With PBEsol on HSE06 geometries, we obtain for carbon-site boron adjacent to carbon-site chlorine in 4H-silicon carbide (4H polytype, charge -1, spin 1/2, on the hexagonal site of C and the quasi-cubic site of C, about C1 symmetry, nucleus: Cl with 3 Si at 2.20 to 2.45 Å, part of the defect, 2.45 Å from the atom with the most spin) (remark: the isotropic part lacks core polarization; in a test radical the isotropic part was over 25% off the all-electron value) a ³⁵Cl isotropic hyperfine coupling constant of 40.1 MHz and an axial part b of the chlorine-35 hyperfine interaction (where A∥ = a + 2b) of 2.35 MHz.